First-principles data

We ran B3LYP-D4/C-PCM on the second intermediate in the aqueous cleavage of the Ge-O bond of Ge(OH)3-OSiH3 (a cluster model of SiGe's oxide) by HF (no further explicit waters, etchant at 1 mol/L, associative path; at this point: adduct) and found that its Ge-O distance (bond to the leaving group) is 2.209 Å, its Ge-F distance (new bond) is 1.799 Å and its angle between the new bond and the bond to the leaving group is 178 degrees.
We ran B3LYP-D4/C-PCM on the second transition state in the aqueous cleavage of the Ge-O bond of GeH(SiH3)2-OH (a cluster model of SiGe) by acid hydrolysis with H3O⁺ (3 further explicit waters, etchant at 1 mol/L, associative path; at this point: Ge-O breaks and H transfer) and found that its Ge-O distance (bond to the leaving group) is 2.677 Å and its magnitude of the imaginary frequency is 555 cm-1.